Within DFT (PBEsol), a hexagonal Li1 Nb1 O2(11-20) slab [P6_3/mmc] (7.3 Å film) is found to have a theoretical minimum direct band gap of 0.412 eV. Within HSE06@PBE, a β-Si3N4(0001) slab [P6_3/m] (5.9 Å film) is found to have a theoretical minimum direct band gap of 3.627 eV. Measurements on bulk Si3N4 (c (cubic), Fd-3m) find a band gap of 4.8 eV. The (010) surface of Si2GeN4 [P21/m] (5.9 Å film) was studied in DFT (PBEsol), where its theoretical minimum direct band gap equals 1.678 eV. an orthorhombic Pb1 S3 Zr1(010) slab [Pnma] (7.4 Å film) was studied in DFT (PBEsol), where its theoretical minimum direct band gap equals 1.547 eV.